Calculated properties

## Ti3SiC2 on In2AsP(110)
r2SCAN with HSE06 band edges results
remark: this method failed a lab check: a barrier's change between two contacts on one III–V crystal; this method failed a lab check: a barrier's change between two nitrides or other such compounds on Si or Ge
n-type SBH: -0.339 eV
p-type SBH: 1.09 eV

## Nb₂CS₂/monolayer WSSe (Se side down)
r2SCAN+rVV10 with HSE06 band edges results
remark: this method failed a lab check: a barrier's change between two contacts, against spectra
n-type SBH: 1.94 eV
p-type SBH: -0.0121 eV

## ErSi/BeTe(110) Schottky junction
r2SCAN with HSE06 band edges results
remark: this method failed a lab check: a barrier's change between two contacts on one III–V crystal; this method failed a lab check: a barrier's change between two nitrides or other such compounds on Si or Ge; 4f levels left out
n-type SBH: 1.34 eV
p-type SBH: 1.06 eV

## Pbcn Mo2C(111) on Fd-3m C(100)
r2SCAN+rVV10 with HSE06 band edges results
remark: this method failed a lab check: a barrier's change between two metals on one substrate
n-type SBH: 4.07 eV
p-type SBH: 1.24 eV

## Ag(111)/monolayer SnO
r2SCAN+rVV10 with HSE06 band edges results
remark: this method failed a lab check: a barrier's change between two contacts, against spectra
n-type SBH: 1.35 eV
p-type SBH: 2.64 eV

## VRh₃(100) (Pm3̄m)/SrTiO₃(100) (Pm3̄m) interface
r2SCAN+rVV10 with HSE06 band edges results
remark: this method failed a lab check: a barrier's change between two metals on one substrate
n-type SBH: 0.353 eV
p-type SBH: 2.98 eV

## Au/Ga₂AsSb(001) Schottky junction
r2SCAN with HSE06 band edges results
remark: this method failed a lab check: a barrier's change between two contacts on one III–V crystal; this method failed a lab check: a barrier's change between two nitrides or other such compounds on Si or Ge
n-type SBH: 0.272 eV
p-type SBH: 0.140 eV

## Cu/Ge(100) Schottky junction
r2SCAN with HSE06 band edges results
n-type SBH: 0.563 eV
p-type SBH: 0.0892 eV
measured: Cu on Ge: Schottky barrier for electrons 0.52 eV (300 K)

## Mo/InGaAs₂(110) Schottky junction
r2SCAN with HSE06 band edges results
remark: this method failed a lab check: a barrier's change between two contacts on one III–V crystal; this method failed a lab check: a barrier's change between two nitrides or other such compounds on Si or Ge
n-type SBH: -0.216 eV
p-type SBH: 0.735 eV

## FeCo(110) (Pm3̄m)/SrF₂(111) (Fm3̄m) interface, fit 2
r2SCAN+rVV10 with HSE06 band edges results
remark: this method failed a lab check: a barrier's change between two metals on one substrate
n-type SBH: 3.15 eV
p-type SBH: 5.92 eV

## monolayer PtSe2 on Nb2CS2
r2SCAN+rVV10 with HSE06 band edges results
remark: this method failed a lab check: a barrier's change between two contacts, against spectra
n-type SBH: 1.34 eV
p-type SBH: 0.406 eV

## TiSi₂(001) (Fddd)/Ag₂BaGeS₄(110) (I4̄2m) interface
r2SCAN+rVV10 with HSE06 band edges results
remark: this method failed a lab check: a barrier's change between two metals on one substrate
n-type SBH: 0.657 eV
p-type SBH: 0.969 eV

## NbC(100) (Fm3̄m)/BeTe(110) (F4̄3m) interface
r2SCAN+rVV10 with HSE06 band edges results
remark: this method failed a lab check: a barrier's change between two metals on one substrate
n-type SBH: 2.37 eV
p-type SBH: 0.0182 eV

## Au(111) (Fm3̄m)/MgBr₂(0001) (P3̄m1) interface
r2SCAN+rVV10 with HSE06 band edges results
remark: this method failed a lab check: a barrier's change between two metals on one substrate
n-type SBH: 2.21 eV
p-type SBH: 3.25 eV

## Hf(0001) on HfO2(001) (tetragonal zirconia structure)
r2SCAN+rVV10 with HSE06 band edges results
n-type SBH: 1.53 eV
measured: Hf on HfO2: Schottky barrier for electrons 2.15 eV (passive film grown on the metal, in electrolyte, internal photoemission)

## VB₂(101̄2) (P6/mmm)/GaSb(110) (F4̄3m) interface
r2SCAN+rVV10 with HSE06 band edges results
remark: this method failed a lab check: a barrier's change between two metals on one substrate
n-type SBH: 0.453 eV
p-type SBH: 0.161 eV

## Ni(111) on ZrO2-ended BaZrO3(001) (cubic perovskite structure)
r2SCAN+rVV10 with HSE06 band edges results
n-type SBH: 1.75 eV

## PtSi/CdSe(0001) Schottky junction
r2SCAN with HSE06 band edges results
remark: this method failed a lab check: a barrier's change between two contacts on one III–V crystal; this method failed a lab check: a barrier's change between two nitrides or other such compounds on Si or Ge
n-type SBH: 0.145 eV
p-type SBH: 1.27 eV

## Ag(100) (Fm3̄m)/KZnF₃(100) (Pm3̄m) interface
r2SCAN+rVV10 with HSE06 band edges results
remark: this method failed a lab check: a barrier's change between two metals on one substrate
n-type SBH: 2.45 eV
p-type SBH: 3.93 eV

## P63/mmc Ru(10-11) on I41/amd ZrSiO4(110)
r2SCAN+rVV10 with HSE06 band edges results
remark: this method failed a lab check: a barrier's change between two metals on one substrate
n-type SBH: 2.12 eV
p-type SBH: 4.37 eV

## Mo(111) (Im3̄m)/BaF₂(111) (Fm3̄m) interface
r2SCAN+rVV10 with HSE06 band edges results
remark: this method failed a lab check: a barrier's change between two metals on one substrate
n-type SBH: 2.40 eV
p-type SBH: 6.44 eV

## Rh(001) on ZrSiO₄(101) (zircon structure)
r2SCAN+rVV10 with HSE06 band edges results
n-type SBH: 3.18 eV

## Au(110) (Fm3̄m)/BaSnO₃(110) (Pm3̄m) interface, fit 2
r2SCAN+rVV10 with HSE06 band edges results
remark: this method failed a lab check: a barrier's change between two metals on one substrate
n-type SBH: 0.219 eV
p-type SBH: 2.37 eV

## P63/mmc Ti(10-10) on Fm-3m LiI(100)
r2SCAN+rVV10 with HSE06 band edges results
remark: this method failed a lab check: a barrier's change between two metals on one substrate
n-type SBH: 1.44 eV
p-type SBH: 3.52 eV

## Ti₅Se₄(100) (I4/m)/SnO₂(110) (P4₂/mnm) interface
r2SCAN+rVV10 with HSE06 band edges results
remark: this method failed a lab check: a barrier's change between two metals on one substrate
n-type SBH: -0.413 eV
p-type SBH: 3.27 eV

## HoTe(100) (Fm3̄m)/BaZrO₃(100) (Pm3̄m) interface, fit 2
r2SCAN+rVV10 with HSE06 band edges results
remark: this method failed a lab check: a barrier's change between two metals on one substrate; 4f levels left out
n-type SBH: 0.518 eV
p-type SBH: 4.16 eV

## Pm(0001) (P6₃/mmc)/SrO(100) (Fm3̄m) interface
r2SCAN+rVV10 with HSE06 band edges results
remark: this method failed a lab check: a barrier's change between two metals on one substrate; 4f levels left out
n-type SBH: 0.257 eV
p-type SBH: 4.52 eV

## MoSi2 on Si(110)
r2SCAN with HSE06 band edges results
n-type SBH: 0.549 eV
p-type SBH: 0.570 eV
measured: MoSi2 on Si: Schottky barrier for electrons 0.55 eV, Schottky barrier for holes 0.47 eV (p-type)

## YGe₃(021) (Cmcm)/SiGe(110) (F4̄3m) interface
r2SCAN+rVV10 with HSE06 band edges results
remark: this method failed a lab check: a barrier's change between two metals on one substrate
n-type SBH: 0.485 eV
p-type SBH: 0.523 eV

## Ta₂C(0001) (P3̄m1)/GaN(0001)B (P6₃mc) interface, fit 3
r2SCAN+rVV10 with HSE06 band edges results
remark: this method failed a lab check: a barrier's change between two metals on one substrate
n-type SBH: 0.168 eV
p-type SBH: 3.03 eV

## Ti₅Se₄(100) (I4/m)/AlGaN₂(010) (Pmc2₁) [wurtzite (10-10)] interface
r2SCAN+rVV10 with HSE06 band edges results
remark: this method failed a lab check: a barrier's change between two metals on one substrate
n-type SBH: 2.13 eV
p-type SBH: 2.26 eV

## IrO₂(110)/monolayer TiS₃
r2SCAN+rVV10 with HSE06 band edges results
remark: the sheet didn't stay whole; this method failed a lab check: a barrier's change between two contacts, against spectra
n-type SBH: 0.132 eV
p-type SBH: 0.983 eV